Calculated properties

According to HSE06//r²SCAN+rVV10, initially bare m-HfO₂(1̄11) after substitution of 1.5 O/nm² by 2 F per O removed (1.31 nm² cell) has an E_vac(modified) − E_vac(unmodified), each relative to the potential deep in the slab of 0.12 eV.
At the RPBE//r²SCAN+rVV10 level, hydroxylated α-Al₂O₃(0001) with 15.3 bridging OH/nm², after adsorption of 4.4 HCl/nm² (1.37 nm² cell) shows an E_vac(modified) − E_vac(unmodified), each relative to the potential deep in the slab of 2.94 eV.
According to HSE06//r²SCAN+rVV10, Ge(111), with one H on each top Ge atom, after replacing 0.8 H per nm² by I (1.25 nm² cell) (remark: r2SCAN+rVV10 missed its lab check on level shifts) has an E_vac(modified) − E_vac(unmodified), each relative to the potential deep in the slab of 0.28 eV.
At the r²SCAN+rVV10 level, HCl/AlN(101̄0) (1.1 molecules nm⁻² adsorbed on the clean surface) (0.93 nm² cell) shows an E_vac(modified) − E_vac(unmodified), each relative to the potential deep in the slab of 0.57 eV.
At the HSE06//r²SCAN+rVV10 level, HCl/InP(110) (2.0 molecules nm⁻² adsorbed on the clean surface) (1.47 nm² cell) (remark: r2SCAN+rVV10 missed its lab check on level shifts) shows an E_vac(modified) − E_vac(unmodified), each relative to the potential deep in the slab of 0.78 eV.
According to RPBE//r²SCAN+rVV10, β-Si₃N₄(0001) with 6.0 OH and 6.0 NH per nm², in which F has replaced 6.0 OH per nm² (1.50 nm² cell) (remark: the starting surface has a lower form) has an E_vac(modified) − E_vac(unmodified), each relative to the potential deep in the slab of -0.31 eV.
According to r²SCAN+rVV10, initially bare Si(100), with buckled dimers (p(2×2)), after adsorbing 5.1 HCl per nm² (1.18 nm² cell) (remark: a rebuilt layer, which a real surface needn't reach; this method missed its lab check on level shifts) has an E_vac(modified) − E_vac(unmodified), each relative to the potential deep in the slab of 0.45 eV.
At the RPBE//r²SCAN+rVV10 level, initially bare bixbyite In2O3(111), after adsorbing 10.1 HBr per nm² (1.78 nm² cell) (remark: a rebuilt layer, which a real surface needn't reach) shows an E_vac(modified) − E_vac(unmodified), each relative to the potential deep in the slab of 1.65 eV.
According to r²SCAN+rVV10, reconstructed fluorinated β-Ga₂O₃(010) with terminal and bridging F after adsorption of 5.8 HF/nm² (1.37 nm² cell) (remark: a rebuilt layer, which a real surface needn't reach) has an E_vac(modified) − E_vac(unmodified), each relative to the potential deep in the slab of -1.84 eV.
According to RPBE//r²SCAN+rVV10, the (0001) face of α-quartz (SiO₂), originally adsorbate-free and capped by Si-O-Si bridges, with 3.5 × 10¹⁴ O atoms/cm² each replaced by 2 Cl (1.44 nm² cell) (remark: a rebuilt layer, which a real surface needn't reach) has an E_vac(modified) − E_vac(unmodified), each relative to the potential deep in the slab of 0.29 eV.
According to r²SCAN+rVV10, hydroxylated monoclinic ZrO₂ (1̄11) surface with 4.5 bridging OH/nm², after uptake of 4.5 HCl/nm² (1.33 nm² cell) (remark: a rebuilt layer, which a real surface needn't reach) has an E_vac(modified) − E_vac(unmodified), each relative to the potential deep in the slab of 1.62 eV.
According to rev-vdW-DF2//r²SCAN+rVV10, the initially bare surface of amorphous InGaZnO₄ with sulfur replacing 6.0 oxygen atoms per square nanometer (1.16 nm² cell) (remark: a rebuilt layer, which a real surface needn't reach; one patch of a glass that a learned potential made) has an E_vac(modified) − E_vac(unmodified), each relative to the potential deep in the slab of -0.16 eV.
At the r²SCAN+rVV10 level, HCl-treated TiO₂ anatase (101) (bare before treatment, 7.8 HCl/nm² adsorbed) (1.16 nm² cell) shows an E_vac(modified) − E_vac(unmodified), each relative to the potential deep in the slab of 0.90 eV.
According to HSE06//r²SCAN+rVV10, initially bare MgO(100) after substitution of 0.7 O per nm², each by 2 Br (1.41 nm² cell) has an E_vac(modified) − E_vac(unmodified), each relative to the potential deep in the slab of 1.31 eV.
According to HSE06//r²SCAN+rVV10, F-substituted monolayer MoS₂ with 2.9 S atoms per nm² replaced (1.40 nm² cell) has an E_vac(modified) − E_vac(unmodified), each relative to the potential deep in the slab of 0.13 eV.
According to HSE06//r²SCAN+rVV10, pristine rutile SnO₂(110) after substitution of 2 Cl for each of 1.6 O/nm² (1.29 nm² cell) (remark: sensitive to the slab's thickness) has an E_vac(modified) − E_vac(unmodified), each relative to the potential deep in the slab of 0.27 eV.
At the HSE06//r²SCAN+rVV10 level, initially bare GaN(10-10), after adsorbing 3.0 HF per nm² (0.99 nm² cell) shows an E_vac(modified) − E_vac(unmodified), each relative to the potential deep in the slab of 1.28 eV.
At the RPBE//r²SCAN+rVV10 level, the originally bare (101̄0) face of wurtzite-type ZnO after uptake of 8.9 HCl molecules per square nanometer (1.34 nm² cell) (remark: a rebuilt layer, which a real surface needn't reach) shows an E_vac(modified) − E_vac(unmodified), each relative to the potential deep in the slab of 1.47 eV.
At the RPBE//r²SCAN+rVV10 level, the 2×1-reconstructed Si₀.₅Ge₀.₅(100) surface, one H per dimer atom, after 6.5 H per square nanometre are replaced by I (1.23 nm² cell) (remark: one random arrangement of the alloy; r2SCAN+rVV10 missed its lab check on level shifts) shows an E_vac(modified) − E_vac(unmodified), each relative to the potential deep in the slab of 0.61 eV.
According to rev-vdW-DF2//r²SCAN+rVV10, initially bare bixbyite Y2O3(111), after replacing 6.2 O per nm² by 2 Cl each (1.94 nm² cell) (remark: a rebuilt layer, which a real surface needn't reach) has an E_vac(modified) − E_vac(unmodified), each relative to the potential deep in the slab of 2.23 eV.
At the RPBE//r²SCAN+rVV10 level, a restructured amorphous Ta₂O₅ surface bearing OH groups following uptake of 6.3 HF per nm² (1.27 nm² cell) (remark: a rebuilt layer, which a real surface needn't reach; one patch of a glass that a learned potential made) shows an E_vac(modified) − E_vac(unmodified), each relative to the potential deep in the slab of 1.05 eV.